Simulation summary

## In2Ga3PAs4 (Cm), Al substituting for In (next to 3 As and 1 P), 1 in 6
HSE06 results
calculated largest gap near EF: 1.173 eV
calculated energy of the lowest unoccupied state relative to the highest occupied state: 1.173 eV